compound & symmetry & functional & result \\
\hline
MgRuAs & P-62m, hexagonal & r2SCAN & number of electrons in occupied 4d states per Ru atom 7.6; mean energy of the filled ruthenium 4d states measured from the Fermi level -2.30 eV; number of electrons in occupied 4s states per As atom 1.6; mean energy of the filled arsenic 4s states measured from the Fermi level -12.21 eV; number of electrons in occupied 4p states per As atom 4.0; mean energy of the filled arsenic 4p states measured from the Fermi level -4.44 eV \\
CuAuZn$_5$ & Imma, orthorhombic & r2SCAN & number of electrons in occupied 3d states per Cu atom 9.8; mean energy of the filled copper 3d states measured from the Fermi level -3.47 eV; number of electrons in occupied 5d states per Au atom 9.8; mean energy of the filled gold 5d states measured from the Fermi level -5.14 eV; number of electrons in occupied 3d states per Zn atom 10; mean energy of the filled zinc 3d states measured from the Fermi level -7.81 eV \\
Sc$_2$GaF$_9$ & P-3m1, trigonal & r2SCAN & number of electrons in occupied 3d states per Sc atom 1.0; VBM-referenced center of mass of the occupied Sc 3d partial DOS -2.07 eV; number of electrons in occupied 4s states per Ga atom 0.4; VBM-referenced center of mass of the occupied Ga 4s partial DOS -5.08 eV; number of electrons in occupied 4p states per Ga atom 0.5; VBM-referenced center of mass of the occupied Ga 4p partial DOS -3.02 eV \\
Mg$_2$Rh$_3$As & R-3m, rhombohedral & r2SCAN & number of electrons in occupied 4d states per Rh atom 8.5; mean energy of the filled rhodium 4d states measured from the Fermi level -2.38 eV; number of electrons in occupied 4s states per As atom 1.6; mean energy of the filled arsenic 4s states measured from the Fermi level -12.40 eV; number of electrons in occupied 4p states per As atom 3.6; mean energy of the filled arsenic 4p states measured from the Fermi level -4.98 eV \\
AgSnGeS$_4$ & Imma, orthorhombic & r2SCAN & number of electrons in occupied 4d states per Ag atom 9.8; mean energy of the filled silver 4d states measured from the Fermi level -4.14 eV; number of electrons in occupied 5s states per Sn atom 1.2; mean energy of the filled tin 5s states measured from the Fermi level -9.08 eV; number of electrons in occupied 5p states per Sn atom 1.9; number of electrons in occupied 4s states per Ge atom 1.6 \\
Ba$_5$Au & Cm, monoclinic & r2SCAN & number of electrons in occupied 5p states per Ba atom 6.0; mean energy of the filled barium 5p states measured from the Fermi level -14.66 eV; number of electrons in occupied 5d states per Au atom 9.8; mean energy of the filled gold 5d states measured from the Fermi level -4.63 eV \\
CdZrI$_6$ & P-31m, trigonal & r2SCAN+rVV10 & number of electrons in occupied 4d states per Cd atom 10; VBM-referenced center of mass of the occupied Cd 4d partial DOS -8.09 eV; number of electrons in occupied 4d states per Zr atom 2.7; number of electrons in occupied 5p states per I atom 5.3; VBM-referenced center of mass of the occupied I 5p partial DOS -1.66 eV \\
Pd$_3$CuGe$_2$ & Ibam, orthorhombic & r2SCAN & number of electrons in occupied 4d states per Pd atom 9.3; mean energy of the filled palladium 4d states measured from the Fermi level -3.77 eV; number of electrons in occupied 3d states per Cu atom 9.7; mean energy of the filled copper 3d states measured from the Fermi level -3.64 eV; number of electrons in occupied 4s states per Ge atom 1.5; mean energy of the filled germanium 4s states measured from the Fermi level -9.47 eV \\
Ca3Ag4Sn4 & Immm & r2SCAN & number of electrons in occupied 4d states per Ag atom 9.8; mean energy of the filled silver 4d states measured from the Fermi level -5.16 eV; number of electrons in occupied 5s states per Sn atom 1.6; mean energy of the filled tin 5s states measured from the Fermi level -7.61 eV; number of electrons in occupied 5p states per Sn atom 3.5; mean energy of the filled tin 5p states measured from the Fermi level -2.50 eV \\
SrMgAg$_2$Ge & Imm2, orthorhombic & r2SCAN & number of electrons in occupied 4d states per Ag atom 9.9; mean energy of the filled silver 4d states measured from the Fermi level -4.95 eV; number of electrons in occupied 4s states per Ge atom 1.7; mean energy of the filled germanium 4s states measured from the Fermi level -8.26 eV; number of electrons in occupied 4p states per Ge atom 4.0; mean energy of the filled germanium 4p states measured from the Fermi level -2.02 eV \\
La$_4$Rh$_2$Ga & Cc, monoclinic & r2SCAN & number of electrons in occupied 4s states per Ga atom 1.2; mean energy of the filled gallium 4s states measured from the Fermi level -6.06 eV; number of electrons in occupied 4p states per Ga atom 2.1; mean energy of the filled gallium 4p states measured from the Fermi level -1.44 eV \\
Tl$_2$CdSiTe$_4$ & I-42m, tetragonal & r2SCAN+rVV10 & number of electrons in occupied 5s states per Te atom 1.8; VBM-referenced center of mass of the occupied Te 5s partial DOS -10.74 eV; number of electrons in occupied 5p states per Te atom 4.4; VBM-referenced center of mass of the occupied Te 5p partial DOS -2.16 eV \\
La7Br12Cl & R-3 & r2SCAN+rVV10 & number of electrons in occupied 3p states per Cl atom 4.8; VBM-referenced center of mass of the occupied Cl 3p partial DOS -7.85 eV \\
Ba$_2$ScUS$_6$ & P2$_1$/c, monoclinic & r2SCAN+rVV10 & number of electrons in occupied 5p states per Ba atom 6.0; VBM-referenced center of mass of the occupied Ba 5p partial DOS -12.18 eV; number of electrons in occupied 3d states per Sc atom 1.6; number of electrons in occupied 6d states per U atom 2.8; number of electrons in occupied 5f states per U atom 2.8; VBM-referenced center of mass of the occupied U 5f partial DOS -0.93 eV \\
CsNp$_2$O$_7$ & Pm, monoclinic & r2SCAN+U & number of electrons in occupied 2p states per O atom 4.4; VBM-referenced center of mass of the occupied O 2p partial DOS -2.32 eV \\
Sc$_2$PdGa & P4/mmm, tetragonal & r2SCAN & number of electrons in occupied 3d states per Sc atom 1.8; mean energy of the filled scandium 3d states measured from the Fermi level -2.15 eV; number of electrons in occupied 4d states per Pd atom 9.3; mean energy of the filled palladium 4d states measured from the Fermi level -3.69 eV; number of electrons in occupied 4s states per Ga atom 1.3; mean energy of the filled gallium 4s states measured from the Fermi level -6.60 eV \\